DFT results

Within HSE06-D3(BJ)//r2SCAN+rVV10 with a CCSD(T) cluster correction, the reaction NH3(g) → NH2* + H* (dissociative adsorption) at the two atoms of one dimer (bare Si and bare Si) on otherwise Cl-covered Si(001)-2×1 (2.36 nm² cell) (remark: not checked against measurements) is found to have a binding energy of the reactant to the surface (negative if bound) of -1.94 eV and an energy of reaction from isolated reactants to product of -2.60 eV.